First-principles data

F-covered amorphous SiO2 (4.1 F atoms/nm²), ligand transfer F* + Si(CH3)4 → CH3* + SiF(CH3)3, which hands CH3 to a top Si atom (originally bonded to 3 O and 1 F), periodic surface cell, 1.45 nm² in area by rev-vdW-DF2//r2SCAN+rVV10 (remark: r2SCAN+rVV10 missed its lab check on barriers; one patch of a glass that a learned potential made) => ΔE‡ relative to the adsorbed state 2.53 eV, ETS relative to the separated reactants 2.12 eV, backward barrier from the adsorbed product state 2.46 eV, overall barrier height with desorption, max(Ej − Ei) for state j after state i 2.53 eV
bare Si(100), with buckled dimers (p(2×2)), reaction N2H4 → NHNH2* + H* (dissociative adsorption), simulation box cross-sectional area: 1.18 nm2 by r2SCAN+rVV10 (remark: this method missed its lab check on barriers) => transition-state energy above the adsorbed reactants 0.82 eV, energy of the transition state with respect to the infinitely separated reactants -1.06 eV, Ea,rev 1.17 eV